## MgVPO2F8 (Cm, monoclinic)
r2SCAN+D3(BJ) results
remark: without LO-TO splitting
ω_max(Γ): 1363 1/cm

## intermetallic SrAg2Ga (R-3m, rhombohedral), +1.6% uniaxial strain along [1-100], other dimensions held
r2SCAN results
remark: doubtful
energy difference ΔE with respect to the unstrained lattice: 1.827 meV atom⁻¹

## intermetallic Nb2Ru (P-3m1, trigonal), at 8 GPa
r2SCAN results
mean density of states in a window of roughly ±0.2 eV centred on EF: 0.430 states/eV per atom

## BaMgZn (P4/nmm)
r2SCAN+rVV10 results
remark: doubtful: the average over energy may be far from the value at the Fermi level itself, and can even change the other way
mean density of states in a window of roughly ±0.2 eV centred on EF: 0.768 states/eV per atom